Computed values

orthorhombic Pb3ZrTi2O9 [Pmm2] was studied in DFT-PBEsol, where its distance from Pb to its farthest first-shell neighbor equals 2.892 Å.
orthorhombic PbSi2Ge3 [C222] (-3% biaxial strain parallel to (010)) was studied in DFT-PBE, where its distance from Pb to its farthest first-shell neighbor equals 2.667 Å and its out-of-plane strain ε⊥ for the (010) orientation equals 2.348 %.